Computed values

We ran r2SCAN+rVV10 on α-quartz SiO₂(0001) with 9.7 OH per nm² before adsorption, all in geminal Si(OH)2 pairs, after taking up 2.8 HCl per nm² (1.44 nm² cell) and found that its number of severed backbonds in the slab cell is 0.0.

We ran r2SCAN+rVV10 on initially bare Au(100), after adsorbing 0.7 Br per nm² (1.34 nm² cell) and found that its number of severed backbonds in the slab cell is 0.0.

When initially unpassivated copper (110) surface with chlorine adsorbed to an areal density of 8.4 atoms/nm² (0.72 nm² cell) is calculated with r2SCAN+rVV10, the number of severed backbonds in the slab cell is 0.0.

When the surface of amorphous HfO₂, initially clean, on which O atoms at an areal density of 0.8 nm⁻² have each been replaced with 2 Br (1.20 nm² cell) is calculated with r2SCAN+rVV10 (remark: one patch of a glass that a learned potential made), the number of severed backbonds in the slab cell is 0.0.

When initially unpassivated aluminum (110) surface with hydrogen adsorbed to an areal density of 26.7 atoms/nm² (0.90 nm² cell) is calculated with r2SCAN+rVV10 (remark: a rebuilt layer, which a real surface needn't reach), the number of severed backbonds in the slab cell is 40.

We ran r2SCAN+rVV10 on initially unpassivated platinum (111) surface with oxygen adsorbed to an areal density of 22.5 atoms/nm² (0.80 nm² cell) (remark: a rebuilt layer, which a real surface needn't reach; r2SCAN+rVV10's magnetism here may be an artefact) and found that its number of severed backbonds in the slab cell is 37.

We ran r2SCAN+rVV10 on initially bare MgO(100) with 2.8 O per nm² removed and 2 Cl put in place of each (1.41 nm² cell) (remark: a rebuilt layer, which a real surface needn't reach) and found that its number of severed backbonds in the slab cell is 2.

We ran r2SCAN+rVV10 on the clean p(2×2)-reconstructed Ge(100) surface with asymmetric (buckled) dimers after uptake of 9.4 Br atoms/nm² (1.28 nm² cell) (remark: a rebuilt layer, which a real surface needn't reach) and found that its number of severed backbonds in the slab cell is 5.

When initially unpassivated ruthenium (0001) surface with chlorine adsorbed to an areal density of 4.0 atoms/nm² (0.76 nm² cell) is calculated with r2SCAN+rVV10, the number of severed backbonds in the slab cell is 0.0.

When H-covered bixbyite In₂O₃(111) (13.5 H/nm², initially bare) (1.78 nm² cell) is calculated with r2SCAN+rVV10 (remark: a rebuilt layer, which a real surface needn't reach; electrons probably enter the slab's conduction band, so it's sensitive to the cell and method), the number of severed backbonds in the slab cell is 18.

We ran r2SCAN+rVV10 on initially unpassivated iridium (111) surface with sulfur adsorbed to an areal density of 3.9 atoms/nm² (0.76 nm² cell) and found that its number of severed backbonds in the slab cell is 0.0.

We ran r2SCAN+rVV10 on initially clean monoclinic ZrO₂(1̄11) with 0.8 O per nm² each replaced by 2 Br (1.33 nm² cell) and found that its number of severed backbonds in the slab cell is 0.0.

When AlN(0001) with every outermost Al singly capped (NH₂:NH₃ = 3:1), following NH₂ → Br ligand exchange at 1.0 nm⁻² (1.00 nm² cell) is calculated with r2SCAN+rVV10 (remark: the polar slab has an unscreened field), the number of severed backbonds in the slab cell is 0.0.

We ran r2SCAN+rVV10 on initially bare Si0.5Ge0.5(100), with buckled dimers (p(2×2)), after adsorbing 4.9 F per nm² (1.23 nm² cell) (remark: a rebuilt layer, which a real surface needn't reach; one random arrangement of the alloy) and found that its number of severed backbonds in the slab cell is 5.

When the (010) surface of β-Ga₂O₃, hydroxylated with 5.8 terminal and 5.8 bridging OH groups per nm², following replacement of 5.8 of these groups per nm² with fluorine atoms (1.37 nm² cell) is calculated with r2SCAN+rVV10, the number of severed backbonds in the slab cell is 0.0.

When initially unpassivated nickel (111) surface with sulfur adsorbed to an areal density of 14.4 atoms/nm² (0.62 nm² cell) is calculated with r2SCAN+rVV10 (remark: a rebuilt layer, which a real surface needn't reach), the number of severed backbonds in the slab cell is 26.